Calculated properties

Crystal  Case  Functional  Remark  Result
Si(100)-(2×1), with one H on each dimer atom  reaction Si-H* + butanal → Si-(butanal·H)*, 1.18 nm² cell  ωB97M-V//r2SCAN+rVV10  r2SCAN+rVV10 missed its lab check on barriers  activation barrier (from the adsorbed state) 1.31 eV; transition-state energy (relative to the separated reactants) 0.87 eV
α-cristobalite SiO2(101) with single silanols (one OH per surface Si) at 4.9 per nm²  reaction O-H* + MoOCl4 → O-MoCl4(OH)* (addition across a double bond), lateral cell area of 1.63 nm²  HSE06-D3(BJ)//r2SCAN+rVV10  not checked against measurements; a higher saddle may lie on the way  activation barrier (from the adsorbed state) 1.14 eV; transition-state energy (relative to the separated reactants) 0.14 eV; reverse barrier 0.50 eV; overall barrier (largest rise from any state to a later one) 1.14 eV
bare TiN(100)  reaction MeSH → SMe* + H* (by S-H scission, with the H going to the surface's N; MeSH = methanethiol), 1.16 nm² cell  RPBE//r2SCAN+rVV10  r2SCAN+rVV10 missed its lab check on barriers  activation barrier (from the adsorbed state) 0.35 eV; transition-state energy (relative to the separated reactants) 0.31 eV
AlN(10-10) with adsorbed NH2 (one per top Al) and H (one per top N)  reaction N-H* + N-AlCl2* → (N)2AlCl* + HCl (later ligand exchange; following N-H* + AlCl3 → N-AlCl2* + HCl; the grafted Al is bonded to one N and two NH2 of the surface), lateral cell area of 0.93 nm²  ωB97M-V//r2SCAN+rVV10  r2SCAN+rVV10 missed its lab check on barriers; may be largely strain; other bonds change too; the saddle may be that of another motion  activation barrier 1.96 eV; reverse barrier (from the adsorbed products) 0.30 eV; overall barrier (largest rise from any state to a later one, desorption included) 3.19 eV
clean GaAs (110)  reaction Si (adatom) + Ga (top layer) → Si (top layer) + Ga (adatom) (an adatom's exchange into the top layer), lateral cell area of 1.35 nm²  RPBE//r2SCAN+rVV10  not checked against measurements  activation barrier 0.51 eV; reverse barrier 1.51 eV
bare C54 TiSi2(001) surface  reaction Si(nPr)(OMe)3 → Si(nPr)(OMe)2* + OMe* (Si(nPr)(OMe)3 = trimethoxy(propyl)silane), slab cell with a surface area of 1.57 nm²  RPBE//r2SCAN+rVV10  r2SCAN+rVV10 missed its lab check on barriers; a lower, reacted state exists; includes a rearrangement of the surface; the slab has a lower form  activation barrier (from the adsorbed state) -0.13 eV
otherwise H-covered Si(110)  reaction AsH3(g) → AsH2* + H* (dissociative adsorption) at two bonded surface atoms (bare Ge and bare Ge), 1.25 nm² cell  RPBE//r2SCAN+rVV10  r2SCAN+rVV10 missed its lab check on barriers  activation barrier (from the adsorbed state) 0.63 eV; transition-state energy (relative to the separated reactants) 0.62 eV; reverse barrier 1.69 eV
bare W(110)  reaction benzotriazole → C6H4N3* + H* (by C-H scission), 1.13 nm² cell  RPBE//r2SCAN+rVV10  r2SCAN+rVV10 missed its lab check on barriers  activation barrier (from the adsorbed state) 0.71 eV; transition-state energy (relative to the separated reactants) -0.72 eV
Cu2O(100) with a bridging OH density of 5.6 nm⁻², as a model of the native oxide on Cu  reaction C5H7O2* + H2O → Hacac + OH* at a full inhibitor layer of acetylacetone (enol) (bound by Hacac + OH* → C5H7O2* + H2O; 2.8 per nm²), slab cell with a surface area of 1.43 nm²  rev-vdW-DF2//r2SCAN+rVV10  r2SCAN+rVV10 missed its lab check on layers' densities and losses; a higher saddle may lie on the way; the saddle covers only part of the step; the top comes before the co-reactant splits  activation barrier (from the adsorbed state) 0.91 eV; transition-state energy (relative to the separated reactants) 0.48 eV
InP(100)-(2×2), ending in P dimers with one H each  etch step *In + *PH2 + HF(g) → *In-F + PH3(g) (HF turning PH2 into PH3; once the site has reacted with 1 HF), A = 1.39 nm² per surface cell  r2SCAN+rVV10  not checked against measurements; a spin crossing wasn't calculated  activation barrier (from the adsorbed state) 0.42 eV; transition-state energy (relative to the separated reactants) -0.15 eV
bare β-Si3N4(0001)  etch step *NH + HBr(g) → Br (on 1 Si) + *NH-H (HBr splitting its H-Br bond; once the site has reacted with 1 HBr), 1.50 nm² cell  HSE06-D3(BJ)//r2SCAN+rVV10  not checked against measurements; the surface is metastable, as it has a lower form  activation barrier (from the adsorbed state) 0.07 eV; transition-state energy (relative to the separated reactants) -0.86 eV; reverse barrier 1.26 eV
bare Cu(111)  reaction MoCl5 → MoCl4* + Cl* at a full inhibitor layer of acetic acid (bound by AcOH → C2H3O2* + ½ H2; 6.7 per nm²), 1.48 nm² cell  optB88-vdW//r2SCAN+rVV10  not checked against measurements; the adsorbed precursor is ionized, so this holds only at about one per cell; the inhibitors move aside, over an unknown barrier  activation barrier (from the adsorbed state) 1.39 eV
otherwise H-covered Ge(001) with a (2×1) reconstruction  reaction SiH2Cl* → SiH* + HCl(g) (elimination from an adsorbed fragment; the group's Cl leaves with one of its own H atoms) at the two atoms of one dimer (Ge-SiH2Cl and Ge-H), lateral cell area of 2.56 nm²  RPBE//r2SCAN+rVV10  not checked against measurements  activation barrier (from the start of the path) 2.72 eV; reverse barrier (from the adsorbed products) 0.15 eV
amorphous Al2O3 with 7.2 OH per nm²  reaction O-H* + Mo(PhEt)2 → O-Mo(PhEt)(PhEt·H)* (Mo(PhEt)2 = bis(ethylbenzene)molybdenum) at a full inhibitor layer of (dimethylamino)trimethylsilane (bound by SiMe3(NMe2) + H* → SiC3H9* + C2H7N; 2.7 per nm²), less one molecule per cell,, 1.11 nm² cell  HSE06-D3(BJ)//r2SCAN+rVV10  not checked against measurements; crowded by its periodic images; one patch of a glass that a learned potential made; the slab has a lower form  activation barrier (from the adsorbed state) 1.98 eV
hydroxylated β-Ga2O3(010), with 5.8 terminal OH and 5.8 bridging OH per nm²  reaction O-H* + O-GaEt2* → (O)2GaEt* + C2H6 (later ligand exchange; following O-H* + GaEt3 → O-GaEt2* + C2H6; the grafted Ga is bonded to one O and one OH of the surface), 1.37 nm² cell  HSE06-D3(BJ)//r2SCAN+rVV10  r2SCAN+rVV10 missed its lab check on barriers  activation barrier 0.72 eV; reverse barrier (from the adsorbed products) 1.30 eV
amorphous Ta2O5 with 4.7 OH per 100 Å² of surface  reaction OH* + aniline → NHPh* + H2O, slab cell with a surface area of 1.27 nm²  HSE06-D3(BJ)//r2SCAN+rVV10  r2SCAN+rVV10 missed its lab check on barriers; one patch of a glass that a learned potential made; the slab has a lower form  activation barrier (from the adsorbed state) 1.45 eV; transition-state energy (relative to the separated reactants) -0.17 eV
H-terminated Si0.75Ge0.25(001)-(2×1), pseudomorphically strained to Si (−1.0%)  reaction H* + H* → H2(g) (recombinative desorption) at the two atoms of one dimer (Si-H and Ge-H), lateral cell area of 2.36 nm²  RPBE//r2SCAN+rVV10  r2SCAN+rVV10 missed its lab check on barriers; a higher saddle may lie on the way; one random arrangement of the alloy; other bonds change too; the surface rearranged as it relaxed  activation barrier 2.07 eV; reverse barrier (from the adsorbed products) 0.72 eV
clean (-111) facet of monoclinic HfO2  reaction HfCp(NMe2)3 → Hf(C5H5)(NMe2)2* + NMe2* (dissociative adsorption), lateral cell area of 1.31 nm²  rev-vdW-DF2//r2SCAN+rVV10  r2SCAN+rVV10 missed its lab check on barriers; a higher saddle may lie on the way; a more strongly bound state lies off this path; the saddle covers only a later part of the step; the saddle may be that of another motion  activation barrier (from the adsorbed state) 0.72 eV; overall barrier (largest rise from any state to a later one) 0.72 eV
clean GaP(110)  reaction Si (adatom) + Ga (top layer) → Si (top layer) + Ga (adatom) (an adatom's exchange into the top layer), 1.25 nm² cell  HSE06-D3(BJ)//r2SCAN+rVV10  not checked against measurements  activation barrier 0.84 eV; reverse barrier 1.83 eV; overall barrier (largest rise from any state to a later one) 0.84 eV
organosilica glass (SiCOH) with Si:CH3 = 3:2 (model composition Si27C18O45H54)  reaction Si-O + H2S → Si-SH + H-O of one molecule with one Si-O bond, for one reaction site picked to give a low-energy product, where O joining 2 Si at 134° is displaced from Si bonded to 3 O and 1 C, breaking a 1.64 Å bond  PBE0-D3(BJ) on r2SCAN+rVV10 geometries  barely checked against measurements; the glass is a bond-switching model; probably about 0.2 eV too low, to judge by coupled cluster on molecules  activation barrier (from the molecule's lowest state beside the bond) 2.02 eV
hydroxylated anatase TiO2(001), with 4.7 terminal OH per nm²  reaction O-H* + (O)2TiCl2* → (O)3TiCl* + HCl (later ligand exchange; following O-H* + TiCl4 → O-TiCl3* + HCl and then O-H* + O-TiCl3* → (O)2TiCl2* + HCl; the grafted Ti is bonded to two O of the surface), 1.28 nm² cell  rev-vdW-DF2//r2SCAN+rVV10  r2SCAN+rVV10 missed its lab check on barriers; may be largely strain  activation barrier 1.04 eV; reverse barrier (from an intermediate) 0.47 eV
clean Si(001)-2×1, with one C atom in the nearest like top site that isn't bonded to the site  reaction SiH3CH3(g) → SiH2CH3* + H* (dissociative adsorption) at the two atoms of one dimer (bare Si and bare Si), 2.36 nm² cell  HSE06-D3(BJ)//r2SCAN+rVV10  r2SCAN+rVV10 missed its lab check on barriers  activation barrier (from the adsorbed state) 0.25 eV; transition-state energy (relative to the separated reactants) -0.41 eV; reverse barrier 2.02 eV
clean Si(001)-2×1, strained by −1.5% in its plane  reaction Te (adatom) + Si (top layer) → Te (top layer) + Si (adatom) (an adatom's exchange into the top layer), 2.29 nm² cell  RPBE//r2SCAN+rVV10  not checked against measurements  activation barrier 1.73 eV; reverse barrier 0.99 eV
Ru(0001), with a quarter layer of O in hcp hollows (2×2)  etch step HCl(g) → Cl (on 1 Ru) + H (on 1 O) (HCl splitting its H-Cl bond, starting over Ru and O), A = 1.01 nm² per surface cell  r2SCAN+rVV10  not checked against measurements; no saddle was found  activation barrier (from the start of the path) 0.00 eV
amorphous SiOₓ with x = 1.5 (modelled as Si44O66)  reaction Si-Si + NH3 → Si-NH2 + H-Si of one molecule with one Si-Si bond, at one 2.42 Å bond picked for a low transition state, with the attacked Si bonded to 2 O and 2 Si, and the leaving Si to 2 O and 2 Si at angles of 101°, 105° and 125° to the bond  PBE0-D3(BJ) on r2SCAN+rVV10 geometries  barely checked against measurements; the glass is a bond-switching model; other bonds change too; probably about 0.2 eV too low, to judge by coupled cluster on molecules; includes the molecule's move from another atom, where it may react more easily; the search may have missed a lower form  activation barrier (from the molecule's lowest state beside the bond) 2.10 eV
bare (0001) face of cobalt  reaction MoCl5 → MoCl4* + Cl* at a full inhibitor layer of aniline (bound by aniline → C6H6N* + ½ H2; 2.0 per nm²), less one molecule per cell,, slab cell with a surface area of 1.47 nm²  optB88-vdW//r2SCAN+rVV10  not checked against measurements; an unconfirmed saddle; its electronic state is in doubt  activation barrier (from the adsorbed state) -0.11 eV